[GGA-PBEsol] TaNiSi (space group No. 166), (11-20) surface, film thickness 5.8 Å: electronic DOS in a window of about ±0.2 eV centered on the Fermi energy = 0.782 states/eV per atom
[r²SCAN+SOC] LaTaSi3 (space group No. 194): electronic DOS in a window of about ±0.2 eV centered on the Fermi energy = 0.417 states/eV per atom
[r²SCAN] SrPtAs (space group No. 187): cell volume per atom = 23.6 A^3/atom
[PET-OMat-S (machine-learned potential)] Ga2BP3 (space group No. 8): B0 = 95 GPa
[HSE] TiTa2W8 (space group No. 12), (001) surface, film thickness 13.7 Å (remark: doubtful: it includes the strain energy of another functional's geometry): surface energy σ = 3.85 J/m2
[r²SCAN] Sc2Hf3N4 (space group No. 164), (10-10) surface, film thickness 8.3 Å: nearest-neighbor distance averaged over all atoms = 2.135 Å, height difference between the highest and lowest nuclei in the film = 7.089 Å, smallest interatomic separation = 2.008 Å
[r²SCAN+SOC] MgRhCuSn (space group No. 216) (remark: doubtful: it includes the strain energy of another functional's geometry): formation energy from the elements = -0.32 eV per atom
[DFT-LDA] V3N2 (space group No. 167), (0001) surface, film thickness 4.7 Å: calculated electronic band gap = 0.00 eV
[HSE] MgPb6S7 (space group No. 12), (001) surface, film thickness 9.1 Å: nearest-neighbor distance averaged over all atoms = 2.664 Å, height difference between the highest and lowest nuclei in the film = 7.522 Å, smallest interatomic separation = 2.571 Å
[HSE] CaMg2Ir (space group No. 63), In_Mg, 1 out of 16: substitution energy = -0.34 eV
[rVV10] ZrSSe (space group No. 186), neutral O_i, 24-atom cell, chemical potentials of the pure elements: formation energy = -1.53 eV
[SOGGA] Pd7Ni5 (space group C2/m), (100) surface, 10.9 Å film: WF = 4.99 eV
[GFN1-xTB (tight binding)] CaTi2O4 (space group No. 63): electronic DOS in a window of about ±0.4 eV centered on the Fermi energy = 0.848 states/eV per atom
[r²SCAN] trirutile-type MgBi2O6, Pb_Bi, Pb doping level: 25% (remark: doubtful): M_tot per cell = 0.938 μB
[GGA-PBEsol] Nb2Mn3Pt (space group No. 166), neutral Mn_Pt, 24-atom host supercell: mean outward displacement of first-shell atoms from the defect site = -0.042 Å, maximum atomic displacement in the host lattice = 0.057 Å
[r²SCAN0] Cs2AgCuO4 (space group No. 38): calculated largest eigenvalue gap in the neighborhood of the Fermi level = 3.792 eV, calculated occupied-unoccupied gap = 3.792 eV
[r²SCAN] BaAgBiTe3 (space group No. 11), (010) surface, film thickness 4.5 Å: calculated direct gap Eg,dir = 1.667 eV
[r²SCAN] vacancy-ordered double perovskite potassium hexachlorotitanate(IV) (space group No. 225), (111) surface, film thickness 16.9 Å: electron affinity = 4.64 eV
[evGW@r²SCAN] MgBe3Ge4P8 (space group No. 5): median energy of optical transitions = 5.368 eV
[r²SCAN] Sc3MoN4 (space group No. 13), (010) surface, film thickness 12.4 Å: nearest-neighbor distance averaged over all atoms = 2.126 Å, height difference between the highest and lowest nuclei in the film = 10.69 Å, smallest interatomic separation = 2.036 Å
[GGA-PBEsol] TiFe2Co5 (space group No. 139): lowest q = 0 optical phonon frequency ν_opt (minus sign if imaginary) = 173.1 cm^-1
[GGA-PBEsol] Pb4Sn2S3Te3 (space group No. 156), Li_Sn (next to 3 S and 3 Te), 1 out of 6: substitution energy = -0.93 eV
[BEEF-vdW] SrLa4Se5 (space group No. 139), (110) surface, film thickness 12.1 Å (remark: doubtful: it includes the strain energy of another functional's geometry): surface energy σ = 0.54 J/m2
[r²SCAN] NbMo4Cr (space group No. 123): electronic DOS in a window of about ±0.2 eV centered on the Fermi energy = 0.617 states/eV per atom